Simulation summary

| Crystal | Space group | Case | Theory | Remark | Isotropic HFCC of ⁸⁹Y [MHz] | A$_{dip}$(⁸⁹Y) (A∥ = A$_{iso}$ + 2A_dip) [MHz] |
|---|---|---|---|---|---|---|
| cubic yttrium oxide | Ia-3, cubic | Fe replacing Y, charge +1, spin 2, on the Y site with 6 O at a mean 2.28 Å, about Ci symmetry, nucleus: Y with 6 O at 2.23 to 2.43 Å, 3.47 Å from the atom with the most spin, mean of 2 alike | r2SCAN on HSE06 geometries | hardly checked against measurements for such a metal; the isotropic part lacks core polarization | -1.11 | -0.19 |